First-principles data

[VASP (r²SCAN) with the Fermi model] annealed Ge (top layer: 30 nm, Ga 1×10²⁰/cm³, substrate: P 1×10¹⁷/cm³, anneal: 680 °C, 55 s): active dopant at the surface = 10.0 10¹⁹ cm⁻³
[r²SCAN solubility by mass action in a pair-diffusion simulation] layer of silicon 35 nm thick, doped with 2.6×10²⁰ cm⁻³ phosphorus on a substrate with 5×10¹⁸ cm⁻³ boron and annealed at 1150 °C for 0.0036 s: active dopant at the surface = 21.6 10¹⁹ cm⁻³
[VASP (PBE)] annealed Ge (top layer: 15 nm, Ga 3×10²⁰/cm³, substrate: Sb 1×10¹⁷/cm³, anneal: 700 °C, 1.2 s): active dopant at the surface = 27.2 10¹⁹ cm⁻³